NbNi (space group Pmma) | RPA@r²SCAN | E$_{f}$ -0.14 eV/atom; vs experimental value: NbNi (phase not stated): formation enthalpy -45.2 kJ/mol, or -0.234 eV/atom
tantalum disulfide (TaS$_{2}$) (space group R$\bar{3}$m) | SCAN | density of states within about 0.4 eV of the Fermi energy 0.459 states/eV per atom